Computed values

We ran PET-MAD-S 1.6 (machine-learned potential) on Na2I3BrF2 [I4mm] and found that its formation enthalpy is -1.4 eV atom⁻¹. We ran PBEsol+DMFT on NiPbBr6 [R-3] and found that its largest persistent d-electron local moment in the paramagnet is 0.057 μ_B and its largest instantaneous d-shell magnetic moment is 1.087 μ_B.